Computed values

compound	symmetry	case	method	frequency of the lowest Γ-point optical mode (negative values denote imaginary frequencies) [cm^-1]
rhombohedral Al₃Co₃Ti₂	R3̄m	-	EAM (force field)	81.60
rhombohedral ordered Hg₀.₅Cd₀.₅S₀.₅Te₀.₅	R3m	+2% biaxial strain in the (0001) plane, other dimensions held	Stillinger-Weber (force field)	55.15
Cs2WI6	Fm-3m	-	PET-OMat-S (machine-learned potential)	15.86
W6Os7	R-3m	-	r2SCAN meta-GGA	-69.68